Computed values

Q: What does rev-vdW-DF2 give for the reaction RuO3(OH)* → RuO3* + OH* on Ru(0001)?
A: The stretched Ru-O bond length in the TS geometry (bond breaking) is 2.74 Å, the imaginary frequency of the transition state (magnitude, rigid slab) is 105 cm^-1, the net Bader charge on the adsorbate in the activated complex is -1.54 e and the ZPE(TS) − ZPE(reactant state) is -0.01 eV.